Simulation summary

compound; symmetry; system; theory; remark; result; measured
ordered Hg0.6Zn0.4Te; I-4m2, no. 119; +2.4% strain along the [001] axis, no transverse cell relaxation; BEEF-vdW; "doubtful: the differences between the cells may be largely numerical noise or rounding; without LO-TO splitting"; top zone-centre optical mode 163 cm⁻¹; -
Pb3PtS7Te; R3m, no. 160; -; r2SCAN+rVV10; -; directionally averaged hole effective mass (harmonic mean) 1.416 m_e; -
yttrium indium gallium nitride YInGa2N4; P3m1, no. 156; -; r2SCAN; -; directionally averaged hole effective mass (harmonic mean) 0.689 m_e; -
Pd-Mg compound Pd3Mg; I4/mmm, no. 139; -; HSE06; -; atomic volume 15.4 Å³ per atom; -
lithium barium zirconium sulfide Li2Ba2ZrS5; C2/m, no. 12; biaxially strained by -1% in the (001) plane; PET-MAD-S 1.6 (machine-learned potential); -; "energy relative to the unstrained structure 1.613 meV atom⁻¹; ⟨σ∥⟩ (tension positive) -1.081 GPa"; -
lead cadmium tin sulfide PbCdSnS3; P3m1, no. 156; -; PBEsol; -; atomic volume 22.9 Å³ per atom; -
Ba-Mg-Zn compound BaMgZn2; Amm2, no. 38; -; MACE-MPA-0 (machine-learned potential); -; "shear modulus (VRH average) 11.25 GPa; E_Hill 29.10 GPa; Voigt-Reuss-Hill Poisson ratio ν_VRH 0.294; aggregate compressional wave velocity VP 2.978 km s⁻¹; polycrystalline shear wave velocity 1.609 km s⁻¹; elastic Debye temperature θD 176.2 K"; -
cobalt monosilicide; Pnma, no. 62; -; GFN1-xTB (tight binding); doubtful: it relaxed to a cell whose proportions differ from the given one's by over 8%; softest optical mode frequency at q = 0 (negative if unstable) 119.0 cm⁻¹; -
ordered Ga0.25Al0.75N; R3m, no. 160; biaxially strained by -2% in the (0001) plane; r2SCAN; -; "lattice constant a 3.050 Å; unit-cell parameter c 30.73 Å; crystallographic density Dx 4.158 g/cm³; mean nearest-neighbor separation 1.878 Å; smallest first-neighbour distance of gallium 1.905 Å; maximum first-shell bond length around gallium 1.952 Å"; -
Ta-Ir-Rh-Zn compound TaIrRhZn; I-4m2, no. 119; -; LDA (VWN); -; "N(E) within ~0.2 eV of EF 0.291 states/eV per atom; ⟨vF⟩ 6.992 10⁵ m/s"; -
BaF2MgS; P4mm, no. 99; -; LDA; -; theoretical lowest direct band-gap energy E_dir 2.933 eV; -
IrPTe; P213; -; HSE06; -; atomic volume 18.2 Å³ per atom; -
Bi2SeTe2; Immm, no. 71; -; HSE06; -; theoretical energy gap 0.49 eV; Bi2SeTe2 (R-3m): band gap = 0.3 eV (n-type)
Cl2Hg3Se2; I213, no. 199; -; r2SCAN; without LO-TO splitting; top zone-centre optical mode 220 cm⁻¹; -
lanthanum platinum germanide LaPtGe3; I4mm, no. 107; uniaxial strain ∥ [001]: +1.5%; r2SCAN; -; atomic volume 20.4 Å³ per atom; -
Ti-Cu-Zn compound Ti2CuZn; Cmmm, no. 65; -; r2SCAN; -; net magnetization 0.43 μB/atom; -